Calculated properties

orthorhombic Ba5Nb2O10 [Cmc2_1] by r²SCAN → D_calc 5.88 g/cm3, cohesive energy per atom 6.12 eV atom⁻¹
tetragonal Ti2PdPb [P4/nmm] by r²SCAN → D_calc 8.42 g/cm3, cohesive energy per atom 4.31 eV atom⁻¹, electronic density of states at the Fermi level N(E_F) 0.817 per eV per atom
tetragonal LiFe7Co16Sn7P [I4mm] by r²SCAN → D_calc 8.90 g/cm3, E_hull (compound itself excluded from the hull) 86 meV per atom, cohesive energy per atom 4.33 eV atom⁻¹, electronic density of states at the Fermi level N(E_F) 0.13 per eV per atom
triclinic Cu2Ni2VW3O16 [P1] by r²SCAN → D_calc 7.39 g/cm3, cohesive energy per atom 5.64 eV atom⁻¹, electronic density of states at the Fermi level N(E_F) 0.175 per eV per atom